DFT results

cubic Mn$_{6}$Mg$_{4}$BaO$_{15}$ (space group Im$\bar{3}$m)
functional: r2SCAN+U
ΔE$_{f}$: -2.44 eV/atom

tetragonal ZnCu$_{4}$Mg$_{5}$ (space group P4/mmm)
functional: r2SCAN
abs. cross section per particle volume (small sphere in water, 400–700 nm): 9.5 μm²/μm³
abs. cross section per particle volume (small sphere in water, 700–1350 nm): 2.3 μm²/μm³